Computed values

compound & space group & theory & bulk modulus K [GPa] \\
\hline
CoCu3Al4 & P4/mmm & PBEsol & 143 \\